| Compound | Symmetry | Method | Result |
|---|---|---|---|
| tetragonal Ca₄P₂Se | #122 | DFT (r2SCAN) | magnetization M 0.00 Bohr magnetons per atom |
| anyuiite (AuPb₂) | - | PBEsol with the coupling to phonons | electronic heat capacity coefficient γel 3.80 mJ/(mol K²) |
| tetragonal YSe₂ (yttrium diselenide) | #129 | DFT (r2SCAN) | volume 22.9 A^3/atom |
| tetragonal NbFeIr₂ | #123 | r²SCAN, from the Fermi surface | mean intraband plasma frequency 4.81 eV |
| rhombohedral CsAcSe₂ | #166 | r²SCAN+rVV10 | magnetization M 0.00 Bohr magnetons per atom |
| rhombohedral Li₇SbS₆ | #146 | an independent-particle absorption spectrum (r²SCAN, shifted to HSE06's gap) | IPA optical dielectric constant 4.59; IPA birefringence Δn(0) in the static limit 0.073; independent-particle refractive index in the long-wavelength limit 2.14; variation of the optical absorption onset with polarisation 0.16 eV; theoretical absorption onset relative to the band gap 0.63 eV |
| ferruccite (sodium tetrafluoroborate) | - | r²SCAN+rVV10 | wavenumber of the softest optical phonon 39 cm-1; highest Γ-point phonon frequency including LO–TO splitting 1187 cm-1; total width of the hyperbolic bands 187 cm-1 |
| Cd2SiO4 | I-42m | a fit to the RPA's screening (on r²SCAN's bands) | inverse screening length 1.34 Å⁻¹ |